Computed values

At the ωB97M-V/SMD//B3LYP-D4 with no outer waters level, [Fe(C2H4NO2)2(H2O)2]⁺(aq) (octahedral, sextet, ligand bound by 2 amine N and 2 carboxyl O; ligand, in any protonation state: glycinate) shows a Fe–ligand Wiberg bond order (carboxyl O donor) of 0.37, a Fe–N(amino) WBI of 0.26 and a WBI(Fe–OH₂) of 0.20.
According to ωB97M-V/SMD//B3LYP-D4 with no outer waters, the Fe(C2O4)3³⁻ ion in water solution (distorted octahedral, sextet, ligand bound by 6 carboxyl O; ligand, in any protonation state: oxalate) has a Fe–ligand Wiberg bond order (carboxyl O donor) of 0.28.